Calculated properties

VLi6Br2Cl6 (Fm-3m) | rSCAN (remark: doubtful: it includes the strain energy of another functional's geometry) | mixing energy relative to Li6VCl8 and Li6VBr8 in the Fm-3m structure 11.17 meV per atom